Compound, Space group, Functional, Volume [Å^3/atom]
AgPd2Bi, P4/mmm, r2SCAN, 18.4